When the band of the bend of CH bonded to two C and Ru (mixed with the skeletal bend at CH bonded to two C and Ru; the 5th highest in wavenumber of 7 such; 3 modes per cell) at the reacting site after the step Ru(chd)(CO)3 → Ru(chd)(CO)2* + CO (chd = 1,3-cyclohexadiene) on hydroxylated α-Al2O3(0001) slab bearing 15.3 bridging OH per square nanometer of surface (slab model with a cell area of 1.4 nm²) is calculated with r2SCAN+rVV10 (remark: such values missed their lab check in r2SCAN+rVV10; the product may have lower forms), the harmonic vibrational frequency (intensity-weighted average) is 1019 cm⁻¹. We ran RPBE ΔSCF on r2SCAN+rVV10 geometries on a C atom (bonded to 3 H and N; one of 2 alike) of intact adsorbed SiH3(NMe2) on bare Mo(110) (coverage 0.89 per nm²) (remark: its lab check passed, but had no case like this; at best metastable, as a reacted form is lower) and found that its EB(C 1s) (EF = 0, calibrated to one experimental line) is 285.48 eV. When the reaction Ni(CH3CH(CH2)CH3)(tmeda)Cl* → Ni(CH3C(CH2)CH3)(tmeda)Cl* + H* on Al-terminated Ni2Al3(10-11) (tmeda: tetramethylethylenediamine) is calculated with harmonic transition-state theory on RPBE//rev-vdW-DF2 (remark: a pose with a barely broken bond is lower; further bonds break past the saddle), the log10(k_rev/s⁻¹) at 300 °C, per site at unit coverages is 1.7. When the CH2C(CH2)NH2* → CH2C(CH2)NH* + H* step on the (001) face of Al/Cu-terminated η2-CuAl, indexed with b < c < a is calculated with harmonic transition-state theory on optB88-vdW//rev-vdW-DF2 (remark: the same calculation in rev-vdW-DF2 missed its lab check on barriers), the log10 of the rate constant of the forward reaction in s⁻¹ at 200 °C is 2.6, the log10 of the rate constant of the forward reaction in s⁻¹ at 300 °C is 4.3, the log10 of the rate constant of the forward reaction in s⁻¹ at 400 °C is 5.6 and the log10(k_rev/s⁻¹) at 300 °C, per site at unit coverages is -0.7. When an O vacancy with added N near the interface of amorphous Al2O3 on ZnO(11-20) (in the amorphous Al2O3, 0.5 Å away from interface 1) is calculated with TASK (remark: one site in one model; shallow levels aren't counted; includes a wider rearrangement of the stack; a charge that is stable in HSE06 wasn't tried in r2SCAN), the most stable defect charge state with the Fermi energy at the valence-band maximum of ZnO is 3 e and the stable defect charge state at EF = EC of ZnO is -1 e. When an In atom (bonded to 5 O and 1 H; to 6 O without the defect; 2.01 Å from the defect) at an O vacancy holding one H (charge +1; as H on metal; the missing O was bonded to 1 In and 2 Ga; nearest metals Ga at 1.9 Å, In at 2.3 Å, Ga at 2.5 Å, Ga at 2.8 Å and Ga at 3.5 Å) in amorphous In-Ga oxide (In:Ga = 1:2) is calculated with HSE06 on r2SCAN geometries (remark: such values missed their lab check, which had only other elements; a learned potential made the glass), the C_Q(¹¹⁵In) is -190 MHz. When the reaction Sc(OiPr)* + 2 F* → Sc vacancy + ScF2(OiPr)(g) at a top Sc atom (originally bonded to 5 F) on ScF3(100) at its fivefold site (1.62 nm² cell) is calculated with rev-vdW-DF2//r2SCAN+rVV10 (remark: not checked against measurements; includes a rearrangement of the surface; the vacancy's form may be peculiar to r2SCAN+rVV10), the E_des of the etch product is 5.22 eV. When a surface Al atom (bonded to 3 N, and to Cl of the adsorbate; 1.7 Å below the adsorbate-free surface's top heavy atom; one of 2 alike) beside intact adsorbed TiCl4 on AlN(0001) with 0.75 F per top-layer Al atom (adsorption density 1.00 nm⁻²) is calculated with r2SCAN on r2SCAN+rVV10 geometries (remark: the slab has an unscreened polarization field; a bond of the surface opens), the ground-state Bader charge of Al is 2.39 e, the net Bader charge of the core-ionized aluminum atom, core-hole charge included is 2.62 e and the range (max − min) of Al 2p3/2 shifts over like atoms in the initial-state approximation is 0.07 eV. We ran HSE06 hybrid DFT on Sn interstitial migration in ZB InP (path: the lowest for long-range travel, charge 0) and found that its barrier height for migration is 0.86 eV. When the reaction Si-CH3 + HBr → Si-Br + CH4 of one molecule with one Si-CH3 bond in organosilicate glass (SiCOH) with one methyl group to each Si (modelled as Si22C22O33H66) (at one 1.84 Å bond picked for a low transition state, with the attacked Si bonded to 3 O and 1 C, and the leaving C to 3 H and 1 Si at angles of 111°, 111° and 112° to the bond) is calculated with rev-vdW-DF2 on r2SCAN+rVV10 geometries (remark: the same calculation in r2SCAN+rVV10 missed its lab check on reaction energies; the glass is a bond-switching model), the ΔE_rxn (vs. free molecule + empty glass, by-product removed to the gas phase, negative = favourable) is -0.91 eV. When substitutional W in diamond (C) (net magnetization 0 μB (q = +2), 1 μB (q = +1)) is calculated with HISS (remark: such values missed their lab check), the E_rel (q = +2, from the q = +1 geometry) is 0.89 eV, the Huang–Rhys factor for lattice relaxation after the charge-state change +1 → +2, evaluated in charge state +2 is 29, the effective mode energy in charge state +2, one-dimensional +2/+1 configuration coordinate is 31 meV, the E_rel (q = +1, from the q = +2 geometry) is 0.94 eV, the Huang–Rhys factor for lattice relaxation after the charge-state change +2 → +1, evaluated in charge state +1 is 42 and the effective mode energy in charge state +1, one-dimensional +2/+1 configuration coordinate is 23 meV. We ran collision-limit rate theory on ωB97M-V//ωB97X-D3(BJ) on the ligand redistribution TaH(CH3)3Cl(g) + AlH3(g) → TaH2(CH3)3(g) + AlH2Cl(g) (remark: not checked against measurements; no saddle was found, and the real rate may be far lower; the pair may be trapped as a complex) and found that its log10 rate constant (upper bound, cm3 molecule-1 s-1, 100 °C, high-P limit) is -10.0, its log10 rate constant (upper bound, cm3 molecule-1 s-1, 200 °C, high-P limit) is -9.7, its log10 rate constant (upper bound, cm3 molecule-1 s-1, 300 °C, high-P limit) is -9.5 and its log10 rate constant (upper bound, cm3 molecule-1 s-1, 400 °C, high-P limit) is -9.4. We ran binary-encounter-Bethe (BEB) theory on G0W0 levels//ωB97X-D3(BJ) on gaseous GeO(OH) (name: hydroxooxogermanium) (remark: not checked against measurements) and found that its total electron ionization cross section at 100 eV is 6.72 Å², its total electron ionization cross section at 200 eV is 5.54 Å², its total electron ionization cross section at 500 eV is 3.35 Å² and its total electron ionization cross section at 1000 eV is 2.06 Å². We ran DFT (PBEsol) on the band of the Hf-O stretch of OH bonded to Ga and Hf (one mode per cell) at the reacting site after the step O-HfCl3* + H2O → O-HfCl2(OH)* + HCl (earlier: HfCl4 binds at O-H and loses Cl as HCl) on amorphous InGaZnO4 surface carrying 6.9 × 10¹⁴ OH/cm² (slab model with a cell area of 1.2 nm²) (remark: one small patch, and a learned potential made the glass; other bonds also changed, which the equation doesn't show; the product may have lower forms) and found that its avg. bond length (stretching bonds) is 2.087 Å. When the reaction TaCl* → Ta* + Cl* on Al-terminated Al3Ta(110) precovered with 2.9 I per nm² (periodic surface cell of 1.4 square nanometres) is calculated with harmonic transition-state theory on rev-vdW-DF2 (remark: this method missed its lab check on clean surfaces' barriers; an adsorbed state may be short-lived), the log10 of the rate constant of the forward reaction in s⁻¹ at 200 °C is 7.7, the log10 of the rate constant of the forward reaction in s⁻¹ at 300 °C is 8.5, the log10 of the rate constant of the forward reaction in s⁻¹ at 400 °C is 9.1 and the log10(k_rev/s⁻¹) at 300 °C, per site at unit coverages is 10.0. We ran r2SCAN meta-GGA on an O atom (bonded to 3 In and 1 Zn; 3.52 Å from the defect) at an O vacancy (charge +2; the missing O was bonded to 3 In and 1 Zn; nearest metals Zn at 2.1 Å, In at 2.4 Å, In at 2.5 Å, In at 2.6 Å and In at 3.1 Å) in amorphous In-Zn oxide (In:Zn = 5:1) (remark: not checked against measurements; a learned potential made the glass; without the cell's charged background, about 0.2 eV higher per unit of positive charge; with the core hole its sign may differ) and found that its initial-state O 1s core-level shift (CLS) from the mean O binding energy in the defect-free film is -0.17 eV and its initial-state O 1s core-level binding energy shift relative to the same atom in the defect-free structure is -0.02 eV. We ran ωB97M-V//ωB97X-D3(BJ) on the gas-phase dissociative ionization e⁻ + GeCl2(NMe2) → GeCl2 + NMe2⁺ (rearranged) + 2 e⁻ (remark: not checked against measurements) and found that its thermodynamic threshold (T = 0 K) is 6.91 eV. When the aqueous cleavage of the Si-N bond of Si(OPO(OH)2)(OH)2-NHSiH3 (a cluster model of nitride in phosphoric acid) by HF with H3PO4 (associative mechanism, 3 additional explicit waters, preformed etchant complex at 1 mol/L) is calculated with LC-ωPBE-D3(BJ)/SMD//B3LYP-D4 (remark: this method missed its lab check; ωB97M-V's Si-N barriers are far below those from measured etch rates), the largest free energy barrier at 25 °C measured from the reactants or any preceding on- or off-pathway minimum is 64.8 kJ/mol and the base-10 logarithm of the per-bond Eyring rate in s⁻¹ at 25 °C and a pre-associated etchant concentration of 1 mol L⁻¹ is 1.4. When the reaction AlH3(N(CH3)3)* → AlH2(N(CH3)3)* + H* on Al/Rh-terminated RhAl(110) precovered with 5.9 Cl per nm² (periodic surface cell of 1.01 square nanometres) is calculated with rev-vdW-DF2 (remark: the layer rearranges into a higher form than its reference, and a lower one may exist), the Al–H distance in the transition state, breaking bond is 2.54 Å, the abs(ν_imag) at the TS, rigid slab is 446 cm⁻¹, the q_ads(TS), net Bader charge is 0.78 e and the zero-point energy correction to the forward activation energy is -0.06 eV. We ran ωB97M-V/C-PCM//B3LYP-D4 on the aqueous wet-etch step in which water breaks the Si-Br bond of the post-halogen-etch silicon model cluster Si(SiH3)3-Br (no additional explicit waters, 1 M etchant, direct pathway without adduct formation) (remark: this method missed its lab check) and found that its ΔGRC relative to isolated reactants (T = 25 °C) is 13.3 kJ/mol and its relative Gibbs energy of the post-reaction complex (25 °C, separated reactants as zero) is 39.4 kJ/mol. When the reaction CH3* → CH2* + H* on Si-terminated NbSi2(10-12) precovered with 11.7 Si per nm² (1.53 nm² cell) is calculated with harmonic transition-state theory on RPBE//rev-vdW-DF2 (remark: the layer has a lower arrangement that the search missed), the log10 of the rate constant of the forward reaction in s⁻¹ at 200 °C is -4.6, the log10 of the rate constant of the forward reaction in s⁻¹ at 300 °C is -1.5, the log10 of the rate constant of the forward reaction in s⁻¹ at 400 °C is 0.7 and the log10(k_rev/s⁻¹) at 300 °C, per site at unit coverages is -2.4. When an As vacancy with added F near the interface of Al2O3 on As-terminated In0.5Ga0.5As(001) (1.1 Å into the In0.5Ga0.5As from interface 1, the upper As-terminated (001) face of In0.5Ga0.5As against Al2O3) is calculated with HISS (remark: one site in one model; not checked against measurements), the passivation reaction energy Er (products minus reactants) using F2 molecules as the reference, with the Fermi level halfway between the In0.5Ga0.5As band edges is -5.07 eV and the passivation reaction energy (negative if exothermic) from HF, releasing 1/2 H2, Fermi level at mid-gap of In0.5Ga0.5As is -2.03 eV. We ran r2SCAN meta-GGA on an In atom (bonded to 6 O at 2.10 to 2.27 Å) in indium gallium oxide (amorphous, 3 In per 1 Ga) (melt-quench model no. 6, without defects) (remark: such values missed their lab check, which had only other elements; a learned potential made the glass) and found that its C_Q(¹¹⁵In) is 189 MHz and its η (EFG) is 0.57. We ran r2SCAN with half a core hole on an O atom (neighbours In at 2.07 Å (which has 6 O), In at 2.09 Å (6 O), In at 2.13 Å (6 O)) in amorphous In-Ga oxide (In:Ga = 2:1) (defect-free, quenched sample 7, 1 eV broadening, energy scale calibrated to ZnO's measured peak) (remark: such values missed their lab check; a learned potential made the glass) and found that its O K-edge absorption threshold (taken at a cross-section of 0.25 Mb) is 531.37 eV, its O K-edge absorption centroid position in the 528–548 eV window is 538.68 eV, its energy of the 1st of 4 peaks in the oxygen K-edge X-ray absorption spectrum is 533.5 eV, its position of the 2nd of 4 oxygen K-edge absorption peaks is 536.0 eV, its hν at O K-edge XAS peak 3 of 4 is 538.5 eV and its location of the 4th of 4 maxima in the O K-edge absorption cross-section is 545.7 eV.